Simulation summary

Pb2ZrTiO6 (P4mm) by DFT-r2SCAN => shear modulus 47.2 GPa, E-modulus 124 GPa, Poisson coefficient 0.31, crystallographic density Dx 7.82 g/cm3, incompressibility K 95.1 GPa, AU 1.7 [measured: PbZr0.5Ti0.5O3 (alloy): shear modulus 30 GPa (ceramic, sample possibly porous), bulk modulus 76 GPa (ceramic, sample possibly porous)]
Na4Ca2TiP4 (Cc, #9) by DFT-r2SCAN => zz component of the Ti electric-field-gradient tensor in its principal axis system 1.02 ×10²¹ V/m², titanium electric field gradient (EFG) asymmetry parameter 0.83, absolute value of eQV_zz/h at the titanium nucleus 6.10 MHz, highest nuclear quadrupole resonance frequency of titanium 1.21 MHz
YPdAg2 (I4/mmm) by DFT-r2SCAN => stiffness matrix element C11 131 GPa, stiffness matrix element C12 102 GPa, stiffness matrix element C13 76.6 GPa, stiffness matrix element C33 139 GPa, stiffness matrix element C44 47.2 GPa, stiffness matrix element C66 16.2 GPa
Ba2AcNpS6 (P21/c) by r²SCAN+rVV10 => energy above hull (E_hull) 101 meV atom⁻¹, atomization energy per atom 5.30 eV atom⁻¹, crystallographic density Dx 5.24 g/cm3, formation enthalpy with spin-orbit coupling -2.144 eV atom⁻¹
MgSc2HfO6 (R3, #146) by r²SCAN + spin-orbit coupling => spin splitting ΔEVB 27 meV, magnitude of the conduction-band spin splitting 29 meV
Zr3IrAu2Al3 (P-62m, #189) by DFT-r2SCAN (remark: metallic, and in good metals electrons carry most of the heat) => bulk/shear modulus ratio 2.06, P-wave velocity VP 5.13 km s⁻¹, transverse wave speed cT 2.79 km s⁻¹, average acoustic velocity 3.11 km s⁻¹, Debye temperature TD 352 K, minimum lattice thermal conductivity 0.86 W m-1 K-1
zeta-V4C3 by DFT-r2SCAN => mean net atomic charge of V from Bader analysis 1.26 e, mean net atomic charge of C from Bader analysis -1.67 e
NaCdSbS3 (C2/c, #15) by DFT-r2SCAN => bulk modulus 23 GPa